Computed values

When cleavage through a sheet of Rh on Ru sites in the (0001) plane of Ru in P63/mmc (3.95 Rh per nm² or 1 per 4 primitive cells of the plane, neutral cell, cut between atomic planes 2.13 Å apart) is calculated with PBEsol on rescaled r2SCAN geometries (remark: not checked against measurements), the change in unrelaxed cleavage energy per Rh atom with respect to the pristine crystal is -0.41 eV, the rigid-block cohesive strength estimated at the separation of maximum traction in r2SCAN is 40.8 GPa and the relative shift of the maximum traction from the pure-crystal value, estimated at the opening of maximum traction in r2SCAN is -3.0 %.